Simulation summary

When Be on B's site next to a vacancy of As in cubic BAs (F-43m) (charge 0, atom: Be with 3 As at 2.18 Å, part of the defect) is calculated with PBEsol ΔSCF on r2SCAN geometries (remark: such values missed their lab check, which had only other elements; one k-point can split like atoms by about 0.3 eV), the Be 1s binding energy minus that of beryllium substituting for boron in charge state -1 is 1.67 eV. We ran PBEsol ΔSCF on r2SCAN geometries on a beryllium-for-carbon substitution (BeC) in 4H-carborundum (P6$_3$mc) (4H polytype, charge -2, on the C site with 4 Si at 1.89 Å, atom: Be with 4 Si at 1.95 Å, part of the defect) (remark: such values missed their lab check, which had only other elements; metastable, as the same atoms form a lower defect) and found that its Be 1s binding energy minus that of beryllium substituting for silicon in charge state -2 is -3.71 eV. We ran HSE06 ΔSCF on r2SCAN geometries on a complex of a beryllium-for-indium substitution and a tin-for-indium substitution (BeIn–SnIn) in InP (indium monophosphide) (charge 0, atom: Be with 4 P at 2.23 to 2.30 Å, part of the defect) (remark: such values missed their lab check, which had only other elements; one k-point can split like atoms by about 0.3 eV) and found that its Be 1s binding energy minus that of beryllium substituting for indium in charge state -1 is 0.33 eV.